First-principles data

tantalum cobalt boride (TaCo2B2) (C2/m) / r²SCAN / total magnetic moment per atom 0.00 Bohr magnetons per atom
magnesium zinc oxide (MgZnO2) (P3m1) / r²SCAN / total magnetic moment per atom 0.00 Bohr magnetons per atom
Li-La-Co compound Li2La2Co15 (R-3m) / r²SCAN / total magnetic moment per atom 1.29 Bohr magnetons per atom
hafnium zirconium selenide (HfZr3Se6) (C2/m) / r²SCAN / total magnetic moment per atom 0.00 Bohr magnetons per atom
spinel ZnGa2O4 / r²SCAN / total magnetic moment per atom 0.00 Bohr magnetons per atom
Ti4CN3 (C2/m) / r²SCAN / total magnetic moment per atom 0.00 Bohr magnetons per atom
Cu2CdGeTe2S2 (C2) / r²SCAN / total magnetic moment per atom 0.00 Bohr magnetons per atom
Mn-Fe-Al compound Mn2Fe3Al (Cmmm) / r²SCAN / total magnetic moment per atom 0.00 Bohr magnetons per atom